Computed values

With DFT-HSE06, we obtain for a Sn(Mo) center in 3R-MoS₂ (#160) a zero phonon line (hole capture at charge -2) of 0.77 eV, a relaxation energy (hole capture at charge -2) of 0.06 eV, an emission peak if radiative (hole capture at charge -2) of 0.71 eV and an emission width at 300 K (hole capture at charge -2) of 0.13 eV.

Calculations on dissociative electron capture by gaseous SiFI₃ to give SiI₃⁻ and atomic fluorine with B2GP-PLYP-D3(BJ)//ωB97X-D3(BJ) (remark: not checked against measurements) yield a thermochemical threshold energy at 0 K of 2.89 eV.